HSE06 hybrid DFT run on SiO₂ on the {0001} faces of 4H-SiC (structural model 4), added F atom (bonded to 1 C at 1.39 Å; 0.4 Å into the amorphous SiO2 from the interface at the Si face (0001) of 4H-SiC) at a regular C-C bond with added 2 F (charge 0; 0.4 Å into the 4H-SiC from the interface at the Si face (0001) of 4H-SiC) in a stack (remark: one small model of the interface; a bond of the stack has broken; the named bond stays whole, and another breaks) finished: ground-state F partial charge from intrinsic atomic orbitals = -0.32 e